{"compound": "VCu2Zn", "space_group": "P4/mmm, #123", "method": "MACE-MPA-0 (machine-learned potential)", "volume per atom [Å³/atom]": 12.7}